Calculated properties

[HSE06 on r²SCAN geometries] amorphous oxide with a metal composition of In:Ga:Zn = 5:1:6, Zn atom (bonded to 5 O; to 4 O without the defect; 3.78 Å from the defect) at interstitial H (charge -1; as H on metal; nearest metals Zn at 1.6 Å, In at 2.6 Å, Zn at 2.7 Å, Ga at 3.1 Å and Zn at 3.1 Å) (remark: such values missed their lab check; a learned potential made the glass; usually not the lowest form at this charge; includes a lasting rearrangement of the glass): ⁶⁷Zn quadrupolar coupling constant C_Q = -14.8 MHz